Computed values

Fe on In's site near the interface of amorphous HfO2 on amorphous In3GaZn2O8, 0.7 Å into the amorphous In3GaZn2O8 from interface 2, at a site bonded to 6 O by hybrid DFT (HSE06) (remark: one site in one model; one charge is only metastable; the glass itself may hold the carrier; includes rebonding) -> Franck–Condon (vertical) transition level from charge -1 to 0, above Ev of a-In3GaZn2O8 1.52 eV, relaxation energy after the vertical transition from charge -1 to 0 1.20 eV, ΔQ (0/-1) 15.0 amu^½ Å